compound  case  method  remark  ΔE_ads for the molecularly adsorbed state (negative = stable) [eV]
amorphous HfO2 with 6.7 OH/nm²  dimethylbis(methylcyclopentadienyl)hafnium adsorbed on a full inhibitor layer of aniline (bound by aniline + OH* → C6H6N* + H2O; 4.2 per nm²), surface cell area 1.19 nm²  HSE06-D3(BJ)//r²SCAN+rVV10  not checked against measurements; crowded by its periodic images; one patch of a glass that a learned potential made  -0.79